We ran RPBE on B2 TiOs(110) (remark: on (110), next to Os and Ti) and found that its dissociative chemisorption energy of O2 with fragments on neighbouring sites at the RPBE level is -6.80 eV.